pristine TiN(100), Zr atom (bonded to 4 N, and to N of the surface) of intact adsorbed Zr(NMe2)4, at a coverage of 0.86/nm²
functional: r2SCAN on r2SCAN+rVV10 geometries
Zr Bader charge (ground state): 2.25 e
Bader charge on core-ionised Zr, counting the hole's positive charge: 1.91 e
ΔN$_{Bader}$ of the adsorbate (core-hole state minus ground state, overestimates charge transfer): 1.10